Calculated properties

At the Boltzmann transport in two models of scattering (r2SCAN's bands fitted to HSE06's, with spin-orbit coupling) level, Na2PbSn4Zn (P1) (temperature: 600, bands: hse06, doping: 19) shows a two-signed thermopower at 600 K of 13 μV/K.

According to Boltzmann transport in two models of scattering (r2SCAN's bands fitted to HSE06's, with spin-orbit coupling), ordered HgW1.5Mo0.5Se3S (P-3m1) (temperature: 600, bands: hse06, doping: 19) has a two-signed thermopower at 600 K of 0.0 μV/K.

According to Boltzmann transport in two models of scattering (r2SCAN's bands fitted to HSE06's, with spin-orbit coupling), Ge5Li4Ni5Ti4 (I-4) (temperature: 600, bands: hse06, doping: 21) has a two-signed thermopower at 600 K of 38 μV/K.